{"compound": "NaCmSiO4", "space_group": "Pnma, #62", "method": "r²SCAN", "Cm spin moment magnitude (with SOC) [μB]": 6.18}
{"compound": "Ag3PtCl2F6", "space_group": "C2/m, #12", "method": "HSE", "computed energy gap for one spin direction [eV]": 3.48}
{"compound": "YNpGe2O8", "space_group": "I-4m2, #119", "method": "r²SCAN", "formation energy per atom [eV/atom]": -2.68}
{"compound": "Heusler Pd2HfAl", "space_group": "Fm-3m", "method": "r²SCAN", "second-order elastic constant C11 [GPa]": 194, "second-order elastic constant C12 [GPa]": 157, "second-order elastic constant C44 [GPa]": 25.8}
{"compound": "La6Rh2In", "space_group": "C2/m, #12", "method": "r²SCAN", "width of the hyperbolic region [eV]": 0.00, "mean ε2 over 800–2500 nm (interband only, no Drude term)": 45}
{"compound": "CaLa2Co2", "space_group": "Cmmm, #65", "method": "r²SCAN", "V/N [Å³ per atom]": 29.0}
{"compound": "Ti6Co2Ni", "space_group": "Fmmm, #69", "method": "r²SCAN", "Drude plasma energy ħΩ_p [eV]": 3.76, "root-mean-square Fermi velocity [×10⁵ m/s]": 3.37, "ρ_0 × λ [×10⁻¹⁶ Ω m²]": 12.5, "lowest Drude plasma frequency [eV]": 3.39, "highest plasma frequency ω_p in any direction [eV]": 3.99, "figure of merit ρλ along the optimal transport axis [×10⁻¹⁶ Ω m²]": 11.3}
{"compound": "Na3Al(BO3)2", "space_group": "P-3m1, #164", "method": "r2SCAN + spin-orbit coupling", "band gap E_g including spin-orbit coupling (r2SCAN) [eV]": 3.51}
{"compound": "GeTaF7", "space_group": "P21, #4", "method": "r2SCAN+rVV10", "m_h* at 25° from [10−1] [m0]": 3.2, "hole effective mass along [010] [m0]": 6.7, "m_h* at 8° from [101] [m0]": 7.2}
{"compound": "Ca4LaZn5", "space_group": "P4/mmm, #123", "method": "r²SCAN", "lightness in the CIE L*a*b* color space": 80, "color coordinate a*": -1, "CIELAB b*": -1, "CIELAB chroma": 2}
{"compound": "Ir2ZnGa", "space_group": "P4/mmm, #123", "method": "r²SCAN", "distance between the nearest iridium and gallium atoms [Å]": 2.61, "distance between the nearest iridium and zinc atoms [Å]": 2.61}
{"compound": "Fe2ScSnO6", "space_group": "P1", "method": "r2SCAN+U", "conduction-band effective mass at 19° to the b direction [m0]": 2.1, "m_e* at 11° from [110] [m0]": 2.2}
{"compound": "Fr3ICl2", "space_group": "P-3m1", "method": "r2SCAN+rVV10", "m_e* (∥ ab) [m0]": 0.36, "effective electron mass in the c direction [m0]": 0.34}
{"compound": "CaY6S8", "space_group": "Fm-3m, #225", "method": "r²SCAN", "V/N [Å³ per atom]": 22.5}
{"compound": "Y3MgAu4", "space_group": "R-3m, #166", "method": "r²SCAN", "real part ε_1 of the complex permittivity for 633 nm light": -7.0, "absorptive part ε_2 of the complex permittivity for 633 nm light": 7.6}
{"compound": "Y3FeTe", "space_group": "P21/m", "method": "r2SCAN+rVV10", "logarithmic derivative of the magnetic moment with respect to volume": 0.73, "bulk modulus [GPa]": 59.2}
{"compound": "Co2Te5", "space_group": "C2/c, #15", "method": "r²SCAN", "cobalt 3d density of states at the Fermi energy per eV per cobalt atom": 0.43, "tellurium 5s density of states at the Fermi energy per eV per tellurium atom": 0.022, "tellurium 5p density of states at the Fermi energy per eV per tellurium atom": 0.29}
{"compound": "YNiAl4", "space_group": "Cmcm, #63", "method": "r²SCAN", "imaginary part of the dielectric constant due to interband transitions at 3 eV": 18, "imaginary part of the dielectric constant due to interband transitions at 5 eV": 8.1}
{"compound": "Mo12PtGe3", "space_group": "Pmmm, #47", "method": "r²SCAN", "average Bader charge of Mo [e]": 0.28, "average Bader charge of Pt [e]": -1.42, "average Bader charge of Ge [e]": -0.63}
{"compound": "Ba6Ag2S", "space_group": "P21/c, #14", "method": "r²SCAN", "distance between the nearest barium and sulfur atoms [Å]": 3.12, "distance between the nearest barium and silver atoms [Å]": 3.44}
{"compound": "Sr2Ag7", "space_group": "R-3m", "method": "r²SCAN", "strontium 4d density of states at the Fermi energy per eV per strontium atom": 0.78, "silver 4d density of states at the Fermi energy per eV per silver atom": 0.061}
{"compound": "Ba2VO3(PO4)", "space_group": "Cm", "method": "r2SCAN shifted to the HSE06 gap", "direct absorption onset at α = 1 μm⁻¹ [eV]": 5.06, "computed absorption threshold measured from the band-gap energy [eV]": 0.13, "direct absorption onset at α = 10 μm⁻¹ [eV]": 5.34, "coefficient of direct absorption for 589 nm light [per μm]": 0.00, "ideal PCE at 0.5 μm absorber thickness (direct transitions only) [%]": 0.0}
{"compound": "Sc5Co4Sn", "space_group": "P4/mmm, #123", "method": "r²SCAN", "average Bader volume per Sc atom [Å³]": 11.2, "average Bader volume per Co atom [Å³]": 21.2, "average Bader volume per Sn atom [Å³]": 29.1}
{"compound": "AcAg4Cd2", "space_group": "I4/mmm, #139", "method": "r²SCAN", "real part ε_1 of the complex permittivity for 633 nm light": -10, "absorptive part ε_2 of the complex permittivity for 633 nm light": 14}
{"compound": "Ta6NbAl", "space_group": "Cmmm", "method": "r²SCAN", "optical reflectivity R at 450 nm [%]": 49, "optical reflectivity R at 550 nm [%]": 58, "optical reflectivity R at 633 nm [%]": 63, "optical reflectivity R at 650 nm [%]": 64}
{"compound": "MgAgAu2", "space_group": "Fm-3m", "method": "r²SCAN", "Drude plasma energy ħΩ_p [eV]": 8.59, "root-mean-square Fermi velocity [×10⁵ m/s]": 13.7, "ρ_0 × λ [×10⁻¹⁶ Ω m²]": 9.17}
{"compound": "Y3CuSnS7", "space_group": "P63", "method": "r²SCAN", "average Bader volume per Y atom [Å³]": 14.8, "average Bader volume per Cu atom [Å³]": 13.6, "average Bader volume per Sn atom [Å³]": 16.1, "average Bader volume per S atom [Å³]": 26.1}
{"compound": "PdZn11In", "space_group": "C2/m, #12", "method": "r²SCAN", "d_NN(Zn–Zn) [Å]": 2.53, "distance between the nearest palladium and zinc atoms [Å]": 2.60, "distance between the nearest zinc and indium atoms [Å]": 3.10}
{"compound": "MgInSn2", "space_group": "Cmcm, #63", "method": "r²SCAN", "imaginary part of the dielectric constant due to interband transitions at 3 eV": 10, "imaginary part of the dielectric constant due to interband transitions at 5 eV": 2.2}
{"compound": "tetragonal sodium tetrahydridoborate", "space_group": "P42/nmc, #137", "method": "r²SCAN", "electron DOS effective mass [m0]": 0.92, "effective density of states in the conduction band at 300 K [cm^-3]": 2.2e+19, "gap to the next-higher conduction band [eV]": 0.63, "effective hole mass [m0]": 2.5, "effective hole mass for density of states calculations [m0]": 3.9, "VB effective density of states at 300 K [cm^-3]": 1.9e+20}
{"compound": "Ga2Se2S", "space_group": "Cc", "method": "r²SCAN", "average Bader charge of Ga [e]": 1.15, "average Bader charge of Se [e]": -0.72, "average Bader charge of S [e]": -0.86}
{"compound": "MnPd3O6", "space_group": "Cmmm, #65", "method": "r2SCAN+U", "Pugh's ductility index (B/G)": 2.90, "longitudinal acoustic velocity [km s⁻¹]": 6.43, "sound velocity v_T (shear mode) [km s⁻¹]": 3.12, "average sound velocity [km s⁻¹]": 3.51, "Debye characteristic temperature [K]": 468, "minimum lattice thermal conductivity κ_min [W m⁻¹ K⁻¹]": 1.4}